Simulation summary

formula, system, functional, remark, result
amorphous In-Ga-Zn oxide (In:Ga:Zn = 3:1:2), "O atom (bonded to 4 Zn; 3.22 Å from the defect) at an O vacancy (charge +2; the missing O was bonded to 1 In and 2 Zn; nearest metals Zn at 2.2 Å, In at 2.6 Å, Zn at 2.9 Å, Zn at 3.2 Å and In at 3.2 Å)", r²SCAN, such values missed their lab check; a learned potential made the glass, ¹⁷O quadrupolar coupling constant C_Q -1.17 MHz; asymmetry parameter of the nuclear quadrupole interaction 0.55
clean m-HfO₂(001), "etch step Br2(g) → Br (on 1 Hf and 1 O) + Br (on 2 Hf) (Br2 breaking its Br-Br bond), simulation cell with a 1.06 nm² cross-section parallel to the surface", HSE06-D3(BJ)//r²SCAN+rVV10, "not checked against measurements; a higher saddle may lie on the way; the saddle covers only a later part of the step; the saddle covers only part of the step; the surface is metastable, as it has a lower form", "reverse activation barrier, Ea,rev 0.47 eV"
In2O3 (Ia-3) with Lu on 3.12% of the In sites (9.5×10²⁰ cm⁻³), "periodic array of neutral dopants, site beside 6 O, at the undoped r2SCAN lattice, site symmetry 2, no spin-orbit coupling", r²SCAN, "not checked against measurements; another form is close in energy, and other methods may prefer it", "zone-folding-corrected conduction-band group velocity relative to the undoped band's, at the Fermi level that one electron per dopant would give 0.98; unfolded conduction-band spectral weight at the Fermi level expected for one electron per dopant 98 %; Lu character of the conduction band at the Fermi level corresponding to one electron per dopant 0.6 %; CB weight on replaced host atom (undoped, at EF for n = N_dopant) 1.7 %"
"RuSi(110) (CsCl prototype) with randomly placed, subsequently annealed O atoms at an areal density of 8.3 per nm²", "2 structures sampled and averaged, surface repeat unit of 96 Å²", LAK + Boltzmann transport, the same calculation in r2SCAN missed its lab check on pure metals; a wider cell would probably scatter more, "fraction of drift momentum lost in surface scattering, 1 - p (0 if specular) 0.574; one surface's contribution to (ρ − ρ0)d in a thick film, averaged over all current directions 18.54 μΩ cm nm; thickness-normalised excess resistivity Δρ·d for one surface of a thick film, current in the [001] direction 15.37 μΩ cm nm; thickness-normalised excess resistivity Δρ·d for one surface of a thick film, current in the [11̄0] direction 21.78 μΩ cm nm"
Pca21-phase ZrO₂ doped with 3.12% La and 3.12% Ga (cation-site basis) and containing 1.56% compensating O vacancies (O-site basis), "zero stress, single Zr₃₀LaGaO₆₃ SQS, single domain, axis 1 ∥ long axis, axis 3 ∥ P (fluorite reference)", r²SCAN+rVV10, not checked against measurements, C11 349 GPa; C22 338 GPa; C33 334 GPa; C23 106 GPa; C13 99 GPa; C12 132 GPa
MoSi2-type CuZr₂, r²SCAN geometry, r²SCAN + Boltzmann transport with a constant relaxation time, this method missed its lab check on Hall coefficients for a constant mean free path; the lattice has imaginary phonons at 295 K in one or more functionals; the mean Hall coefficient's sign depends on the scattering that is assumed, "weak-field ordinary Hall coefficient at 295 K with the magnetic field along the a axis 1.10 ×10⁻¹⁰ m³/C; low-field ordinary Hall coefficient RH at 295 K for B ∥ c -1.27 ×10⁻¹⁰ m³/C; orientation-averaged normal Hall coefficient at 295 K (low field, negative for n-type conduction) 0.310 ×10⁻¹⁰ m³/C"
gas-phase dissociative ionization e⁻ + SnMe(OH) → Sn(OH)⁺ + CH3 + 2 e⁻, -, PBE0-D3(BJ)//ωB97X-D3(BJ), not checked against measurements, thermodynamic threshold (T = 0 K) 9.15 eV
reaction Mo(Cp)* → Mo* + (Cp)* on Si-terminated hexagonal MoSi2(10-11), -, RPBE//rev-vdW-DF2, this method puts whole depositions too far uphill, reaction energy for separately adsorbed reactants and products 2.24 eV
α-cristobalite SiO₂(101) with 4.9 Q3 silanols (single Si-OH) per nm², "reaction O-HfCl3* + MeOH → O-HfCl2(OMe)* + HCl (co-reactant's ligand exchange; following O-H* + HfCl4 → O-HfCl3* + HCl; the grafted Hf is bonded to one O and one OH of the surface), cell cross-section 1.63 nm² parallel to the surface", transition-state theory on HSE06-D3(BJ)//r²SCAN+rVV10, r2SCAN+rVV10 missed its lab check on barriers; the products lie above the transition state, "log10 of the rate in s⁻¹ per unoccupied site for gas-phase reactant at 1 Torr crossing the barrier at 200 °C 1.6; log10 of the rate in s⁻¹ per unoccupied site for gas-phase reactant at 1 Torr crossing the barrier at 300 °C 1.4; log10 of the rate in s⁻¹ per unoccupied site for gas-phase reactant at 1 Torr crossing the barrier at 400 °C 1.4; log10 k (s⁻¹) for barrier crossing from the adsorbed state, 100 °C -0.2; log10 k (s⁻¹) for barrier crossing from the adsorbed state, 200 °C 2.5; log10 k (s⁻¹) for barrier crossing from the adsorbed state, 300 °C 4.3"
"Si0.5Ge0.5(100)-(2×1), with one H on each dimer atom", "etch step (*Ge)2SiF2 + HF(g) → (*Ge)SiF3 + *GeH (HF breaking the Si-Ge back bond; once the site has reacted with 1 HF), at a site where one Si atom starts bonded to F at 1.60, F at 1.60, Ge at 2.37, Ge at 2.37 Å, 1.22 nm² cell", transition-state theory on rev-vdW-DF2//r²SCAN+rVV10, r2SCAN+rVV10 missed its lab check on barriers; a lower path may exist; one random arrangement of the alloy, "base-10 logarithm of the forward rate per unoccupied site in s⁻¹, from the gas at 1 Torr, 25 °C -14.4; base-10 logarithm of the forward rate per unoccupied site in s⁻¹, from the gas at 1 Torr, 250 °C -7.0; base-10 logarithm of the forward rate per unoccupied site in s⁻¹, from the gas at 1 Torr, 600 °C -2.9; log10 k (k in s⁻¹) at 25 °C, starting from the adsorbed state -8.5; log10 k (k in s⁻¹) at 250 °C, starting from the adsorbed state 0.3"
Ir(111)-(2×2) with 0.25 ML of O in fcc sites, "Ta atom (in C10H28N5Ta; bonded to 5 N, and to O of the surface) of reacted Ta(NMe2)5 (split into C10H28N5Ta (on Ir and O) and 2 × H (on Ir)), adsorbed at a surface density of 0.98 × 10¹⁴ per cm²", RPBE ΔSCF on r²SCAN+rVV10 geometries, not checked against measurements; other products may be lower; less sure for a transition metal in a compound, "core-level Ta 4f7/2 binding-energy shift (relative to Ta bonded to 5 N in gaseous Ta(NMe2)5, after adding the adsorbate-free surface's work function) 0.53 eV"
product complex for the gas-phase silylation reaction CuCl + Si₂Cl₆ → Cu(SiCl₃) + SiCl₄, in the singlet electronic state, ωB97X-D3(BJ), -, d(Si–Cl) for the bond formed by the reaction 2.00 Å; Mayer bond order for the silicon–chlorine bond established in the course of the reaction 1.32
vacuum-separated Hf₀.₅Zr₀.₅O₂ (110) slab containing 8 cation layers and constructed from the monoclinic structure (space group P21/c), "Hf and Zr planes interleaved one by one, at the film's relaxed in-plane lattice constants, as-cut reference areas, both faces bare", r²SCAN+rVV10, not checked against measurements, "vertical distance from cation layer 1 to cation layer 2, counted from the surface and averaged over the upper and lower faces 1.247 Å; vertical distance from cation layer 2 to cation layer 3, counted from the surface and averaged over the upper and lower faces 2.265 Å; vertical distance from cation layer 3 to cation layer 4, counted from the surface and averaged over the upper and lower faces 1.433 Å; vertical distance from cation layer 4 to cation layer 5, counted from the surface and averaged over the upper and lower faces 2.173 Å"
Σ = 13 (431)[1̄11] symmetrical tilt grain boundary decorated with cobalt in face-centred cubic Cu, "substitutional at Cu site, 3.07 solute atoms/nm²", LDA, -, "m_Co, magnetic moment of the Co solute 1.34 μ_B"
a shorted capacitor of tetragonal (P4mm) PbZr0.5Ti0.5O3 (001) between SrO-ended SrRuO3(001) electrodes, "17 cation planes thick, ending in (Zr,Ti)O2, ordered alloy, cubic perovskite SrRuO3 strained to fit the film, abrupt single-domain model, planes counted from the interface that the polarization points away from", r²SCAN+rVV10, not checked against measurements, "polar cation–anion offset (out of plane, cation plane no. 13) 0.28 Å; polar cation–anion offset (out of plane, cation plane no. 14) 0.37 Å; polar cation–anion offset (out of plane, cation plane no. 15) 0.28 Å; polar cation–anion offset (out of plane, cation plane no. 16) 0.37 Å; polar cation–anion offset (out of plane, cation plane no. 17) 0.25 Å"
the reaction Rh(CH2CHCHCH2)* + O* → Rh(CH2CHCHCH)* + OH* on Rh(111), -, harmonic transition-state theory on rev-vdW-DF2, this method missed its lab check on barriers, "log10 k_fwd (s⁻¹ per site, unit coverages) at 200 °C -1.5; log10 k_fwd (s⁻¹ per site, unit coverages) at 300 °C 1.0; log10 k_fwd (s⁻¹ per site, unit coverages) at 400 °C 2.8; log10(k_rev/s⁻¹) at 300 °C, per site at unit coverages 1.6"